Simulation summary

| compound | space group | system | method | average distance from each atom to its closest neighbor [Å] | film thickness t from the outermost nuclear positions [Å] | shortest interatomic distance d_min [Å] |
|---|---|---|---|---|---|---|
| SiO2 | Pna21 | (010) surface, 7.0 Å film | GGA-PBEsol | 1.583 | 5.870 | 1.520 |